Computed values

Within MS-B86bl, Mn2Fe2N (space group P4/mmm) is found to have a mean atomic volume of 11.6 Å³ per atom.

BaZnGa (space group Imm2) was studied in HSE, where its mean atomic volume equals 26.9 Å³ per atom.

Ba2Sn3O8 (space group C2/m) was studied in vdW-DF3-opt1, where its mean atomic volume equals 16.3 Å³ per atom.

orthorhombic Al4 Cu2 Rh1 (space group No. 65) was studied in HSE, where its mean atomic volume equals 14.4 Å³ per atom.

Within GGA-PBEsol, rhombohedral gadolinium orthogallate (space group No. 167) is found to have a mean atomic volume of 11.1 Å³ per atom.

Within revPBE0, trigonal ordered MgSe0.5Te0.5 (space group No. 156) (at 6 GPa) is found to have a mean atomic volume of 26.9 Å³ per atom.

Nb6PdRh (space group Pm-3) was studied in GGA-PBEsol, where its mean atomic volume equals 16.7 Å³ per atom.

4H-SnS2 (space group P63mc) (-2.4% uniaxial strain along [11-20]) was studied in r2SCAN+D3(BJ), where its mean atomic volume equals 22.7 Å³ per atom.